At the r2SCAN on r2SCAN+rVV10 geometries level, a surface Mo atom (bonded to H and 10 Mo, and to N of the adsorbate; 0.1 Å above the adsorbate-free surface's top heavy atom) beside the adsorbed product of the step N2H4 → NHNH2* + H* (N2H4 dissociates at a bond to H) on Mo(110) (clean surface) (adsorbate coverage of 0.89 per nm²) (remark: the product may have lower forms) shows a Bader charge of Mo (ground state) of 0.37 e and a Bader charge of Mo (with the core hole, counting its charge) of -0.07 e.